Computed values

Crystal	Functional	Remark	Result
surface reaction CH₃C(CH₂)CH₃_ads → CH₃C(CH)CH₃_ads + H_ads on single-crystal Ru(10-11)	harmonic transition-state theory on r²SCAN+rVV10//rev-vdW-DF2	the same calculation in rev-vdW-DF2 missed its lab check on barriers	log10(kf/s⁻¹) at 200 °C 11.0; log10(kf/s⁻¹) at 300 °C 11.4; log10(kf/s⁻¹) at 400 °C 11.7; log10 of the site-normalized backward rate constant in s⁻¹ at unit coverages, 300 °C 6.2; log10 of the reactive sticking coefficient at 300 °C 0.0
reaction Ti(N(CH3)2)2Cl2* → Ti(CH3NCH2)(N(CH3)2)Cl2* + H* on N/Ti-terminated TiN(100)	harmonic transition-state theory on optB88-vdW//rev-vdW-DF2	the same calculation in rev-vdW-DF2 missed its lab check on barriers; the barrier may be too low, as DFT didn't follow the whole path	log10(kf/s⁻¹) at 200 °C -3.1; log10(kf/s⁻¹) at 300 °C -0.1; log10(kf/s⁻¹) at 400 °C 2.0; log10 of the site-normalized backward rate constant in s⁻¹ at unit coverages, 300 °C 6.7; log10 of the reactive sticking coefficient at 300 °C 0.0
surface reaction CH₃C(O)₂CHC(CH₃)O_ads → CH₃C(O)₂CHC(CH₂)O_ads + H_ads on single-crystal Mo(110)	harmonic transition-state theory on RPBE//rev-vdW-DF2	-	log10(kf/s⁻¹) at 200 °C 8.1; log10(kf/s⁻¹) at 300 °C 8.9; log10(kf/s⁻¹) at 400 °C 9.5; log10 of the site-normalized backward rate constant in s⁻¹ at unit coverages, 300 °C 4.8
surface decomposition of SiFI₂* to SiI₂* + F* on the Si termination of NiSi₂(111)	harmonic transition-state theory on rev-vdW-DF2	this method missed its lab check on barriers; a reactant or product has no intact minimum	log10(kf/s⁻¹) at 200 °C 2.8; log10(kf/s⁻¹) at 300 °C 4.5; log10(kf/s⁻¹) at 400 °C 5.7